First-principles data

When a two-dimensional crystal of ZnSbI (Cmcm, No. 63) (2L) is calculated with r2SCAN+rVV10, the calculated smallest direct gap is 0.875 eV.
We ran hybrid DFT (HSE06) on trirutile ZnTa2O6(001) (4.6-Å-thick slab) and found that its calculated smallest direct gap is 2.317 eV. In experiments on bulk ZnTa2O6 (Pbcn), the band gap is 4.36 eV.
When the (010) surface of Sr2SiO4 (Fddd) (12.7 Å film) is calculated with DFT (r2SCAN), the calculated smallest direct gap is 2.972 eV.
We ran hybrid DFT (HSE06) on Ga3AlBAs5(010) (Cm, No. 8) (5.8-Å-thick slab) and found that its calculated smallest direct gap is 0.984 eV.
We ran hybrid DFT (HSE06) on BaSiO3(001) (P212121, No. 19) (18.7-Å-thick slab) and found that its calculated smallest direct gap is 5.351 eV.
We ran hybrid DFT (HSE06) on K2Ag2GeS4(001) (Fddd, No. 70) (5.2-Å-thick slab) and found that its calculated smallest direct gap is 3.597 eV.
We ran hybrid DFT (HSE06) on xenotime-type ScAsO4(110) (9.5-Å-thick slab) and found that its calculated smallest direct gap is 5.320 eV.
When MgZn4Se4Te(010) (Imm2, No. 44) (8.2-Å-thick slab) is calculated with hybrid DFT (HSE06), the calculated smallest direct gap is 2.580 eV.
When MgHg4Te5(010) (R3m, No. 160) (6.9-Å-thick slab) is calculated with DFT (PBEsol) (remark: doubtful: the cell's symmetry or starting geometry may have kept it from a lower structure), the calculated smallest direct gap is 0.983 eV.
We ran DFT (PBEsol) on the (100) surface of SnSi3 (Pmmn) (12.1 Å film, hydrogen-capped) and found that its calculated smallest direct gap is 0.970 eV.
When MgHgS2(010) (Cm, No. 8) (5.7-Å-thick slab) is calculated with hybrid DFT (HSE06), the calculated smallest direct gap is 3.155 eV.
We ran HSE12 on a (001)-oriented film of ScAlN2 (~8 Å slab cut parallel to {100} of the cubic parent structure, with Y occupying the outermost Sc sites) and found that its calculated smallest direct gap is 0.446 eV.
We ran HSE12s on a two-dimensional crystal of PtSe2 (R-3m, No. 166) (5L) and found that its calculated smallest direct gap is 1.292 eV.
We ran hybrid DFT (HSE06) on MgSnF6(11-20) (R-3, No. 148) (8.0-Å-thick slab) and found that its calculated smallest direct gap is 7.152 eV.
When the (100) surface of CsRbPdSe2 (Imm2) (3.8 Å film) is calculated with hybrid DFT (HSE06), the calculated smallest direct gap is 1.333 eV.
When SnGe4Se4Te(11-20) (R3m, No. 160) (6.0-Å-thick slab) is calculated with HISS, the calculated smallest direct gap is 1.413 eV.